DFT results

r²SCAN gives an O atom (of a hydroxyl; neighbours Zn at 2.01 Å (which has 4 O), Zn at 2.03 Å (4 O), In at 2.19 Å (6 O); H at 1.004 Å; 1.0 Å from the defect) at interstitial H (charge +1; as a hydroxyl; nearest metals Zn at 2.4 Å, Zn at 2.4 Å, In at 2.6 Å, Zn at 2.7 Å and In at 2.9 Å) in a-InGaZnO4 model prepared by cooling at 3 K/ps (remark: not checked against measurements; a learned potential made the glass; without the cell's charged background, about 0.2 eV higher per unit of positive charge; with the core hole its sign may differ) an initial-state ΔBE(O 1s) vs. the O mean in the defect-free film of 0.73 eV and a change in the atom's initial-state O 1s binding energy on introducing the defect of 1.05 eV.

r²SCAN gives an O atom (bonded to 2 In and 2 Zn; 3.01 Å from the defect) at interstitial H (charge -1; as H on metal; nearest metals Zn at 1.7 Å, In at 2.0 Å, Zn at 2.4 Å, Ga at 3.2 Å and In at 3.2 Å) in non-crystalline In–Ga–Zn oxide with [In]:[Ga]:[Zn] = 4:2:3 (remark: not checked against measurements; a learned potential made the glass; usually not the lowest form at this charge; without the cell's charged background, about 0.2 eV higher per unit of positive charge; with the core hole its sign may differ) an initial-state ΔBE(O 1s) vs. the O mean in the defect-free film of -0.17 eV and a change in the atom's initial-state O 1s binding energy on introducing the defect of -0.11 eV.

r²SCAN predicts that an O atom (bonded to 3 In; 3.49 Å from the defect) at interstitial H (charge +1; as a hydroxyl; nearest metals Ga at 2.4 Å, In at 2.6 Å, In at 2.6 Å, In at 2.9 Å and In at 3.2 Å) in In-Ga-O in the amorphous phase (In:Ga at. ratio 1:1) (remark: not checked against measurements; a learned potential made the glass; without the cell's charged background, about 0.2 eV higher per unit of positive charge; with the core hole its sign may differ) has an initial-state ΔBE(O 1s) vs. the O mean in the defect-free film of -0.03 eV and a change in the atom's initial-state O 1s binding energy on introducing the defect of 0.02 eV.

r²SCAN gives an O atom (bonded to 2 In and 2 Zn; 3.02 Å from the defect) at an O vacancy (charge +2; the missing O was bonded to 2 In and 2 Zn; nearest metals Zn at 2.3 Å, In at 2.4 Å, Zn at 2.5 Å, In at 2.6 Å and Zn at 3.0 Å) in non-crystalline In–Ga–Zn oxide with [In]:[Ga]:[Zn] = 5:1:6 (remark: not checked against measurements; a learned potential made the glass; without the cell's charged background, about 0.2 eV higher per unit of positive charge; with the core hole its sign may differ) an initial-state ΔBE(O 1s) vs. the O mean in the defect-free film of 0.24 eV and a change in the atom's initial-state O 1s binding energy on introducing the defect of 0.20 eV.